Computed values

r2SCAN run on hexagonal Y2Sc2Si3(11-20) slab [P-6m2], 4.7 Å thick film finished: EA = 3.36 eV
PBE run on hexagonal Ga3V3N8 [P-6] (remark: doubtful) finished: near-Fermi-level density of states (DOS, window half-width ≈ 0.4 eV) = 0.145 states/eV per atom
LDA run on monoclinic MgSiO3(100) slab [C2/m], 18.5 Å thick film finished: ionization energy = 8.20 eV
GW (G₀W₀@PBEsol) run on geikielite (MgTiO3) finished: theoretical E_gap = 5.77 eV [lab value: band gap 3.7 eV (298 K)]
PBEsol run on orthorhombic HfSnS4 [Imma] finished: hole conductivity effective mass (directional harmonic mean) = 0.322 m0
PBEsol run on CrB-type CaSi(001) slab, 5.8 Å thick film finished: mean nearest-neighbor separation = 2.726 Å, vertical distance between the film's topmost and bottommost nuclei = 4.135 Å, shortest interatomic distance d_min = 2.366 Å
BLYP run on tetragonal Li2CuVS4 [P-42m] finished: hole conductivity effective mass (directional harmonic mean) = 1.803 m0
HSE06@PBE run on monoclinic SnGeSb4Te8 [C2/m], 2D slab, 2 monolayers finished: EA = 4.07 eV